With DFT-r2SCAN, we obtain for TiTaRe2(01-15) surface in No. 166 a surface energy γ of 3.46 J/m².
Calculations on the (20-21) surface of MgHfTaN3 in P63mc with DFT-r2SCAN yield a surface energy γ of 2.28 J/m².
Calculations on the (001) surface of Ge5P12Te5 in Pm with r2SCAN+rVV10 yield a surface energy γ of 0.21 J/m².
Calculations on the (10-12) surface of MgBeMn2Al4Mo3O16 in P3m1 with DFT-r2SCAN (remark: may be polar) yield a surface energy γ of 1.46 J/m².
With DFT-r2SCAN, we obtain for K2SnH6(331) surface in No. 225 a surface energy γ of 0.08 J/m².
With r2SCAN+rVV10, we obtain for ZnBe3Se4(100) surface in No. 31 a surface energy γ of 0.60 J/m².
With r2SCAN+rVV10, we obtain for RbAlTe2(211) surface in No. 140 a surface energy γ of 0.35 J/m².
Calculations on MnV3Cl8(10-18) surface in No. 164 with r2SCAN+U+rVV10 yield a surface energy γ of 0.45 J/m².
Calculations on the (001) surface of Cs2ZnSnTe4 in C2/c with r2SCAN+rVV10 yield a surface energy γ of 0.21 J/m².
Calculations on Er3Ru4Al12(0001) surface in No. 194 with DFT-r2SCAN yield a surface energy γ of 1.81 J/m².
With DFT-r2SCAN, we obtain for LaNdRhIrO6(112) surface in No. 4 (remark: may be polar) a surface energy γ of 1.67 J/m².
With DFT-r2SCAN, we obtain for TaCuSi(001) surface in No. 129 a surface energy γ of 2.14 J/m².
With DFT-r2SCAN, we obtain for PdP(10-11) surface in No. 194 a surface energy γ of 0.64 J/m².
With DFT-PBEsol, we obtain for Pr2Zn4AsSe3S2(0001) surface in No. 160 a surface energy γ of 0.60 J/m².
Calculations on NdNiSb2(102) surface in No. 129 (non-spin-polarized) with DFT-r2SCAN yield a surface energy γ of 0.91 J/m².
Calculations on the (112) surface of HfWRe2N6 in Cmcm with DFT-r2SCAN yield a surface energy γ of 2.41 J/m².
With r2SCAN+rVV10, we obtain for NaInGeSe4(112) surface in No. 82 a surface energy γ of 0.50 J/m².
With DFT-r2SCAN, we obtain for the (2-1-13) surface of TaNbN3 in R-3 a surface energy γ of 1.73 J/m².
Calculations on the (11-21) surface of ω-Zr in P6/mmm with r2SCAN+D4 yield a surface energy γ of 1.98 J/m². As measured, Zr (α (hcp), P63/mmc) has a mean surface energy of 1.9 J/m².
With r2SCAN+rVV10, we obtain for the (021) surface of B2O3NH3 in P21 a surface energy γ of 0.18 J/m².
Calculations on the (10-11) face of ReB3 (rhenium triboride) in No. 187 with DFT-PBEsol yield a surface energy γ of 3.78 J/m².
Calculations on Ag3Mg2AuGe2Te8(110) surface in No. 81 with r2SCAN+rVV10 (remark: may be polar) yield a surface energy γ of 0.43 J/m².
With DFT-r2SCAN, we obtain for ordered PbSn0.5Ge0.5S2(01-18) surface in No. 160 a surface energy γ of 0.18 J/m².
Calculations on YCoC(101) surface in No. 131 with DFT-r2SCAN yield a surface energy γ of 1.86 J/m².
Calculations on OsSi2S2(30-2) surface in No. 14 with DFT-r2SCAN yield a surface energy γ of 1.19 J/m².
With r2SCAN+rVV10, we obtain for Ti3Ru3AsP2(20-21) surface in No. 174 a surface energy γ of 2.04 J/m².
Calculations on the (001) surface of Li3Ni7TiO11 in Cm with DFT-r2SCAN yield a surface energy γ of 1.08 J/m².
With r2SCAN+rVV10, we obtain for ordered GaTiTa0.75Nb0.25O6(110) surface in No. 6 a surface energy γ of 1.36 J/m².
With r2SCAN+rVV10, we obtain for the (001) surface of MgHgSn2P4 in I-4 a surface energy γ of 0.85 J/m².
Calculations on beta-germanium nitride(12-30) surface with DFT-r2SCAN yield a surface energy γ of 2.02 J/m².
Calculations on the (0001) surface of Be2(BO3)F in R32 with DFT-r2SCAN yield a surface energy γ of 0.70 J/m².
With r2SCAN+rVV10, we obtain for Bi3PTe2Br2(01-15) surface in No. 160 a surface energy γ of 0.47 J/m².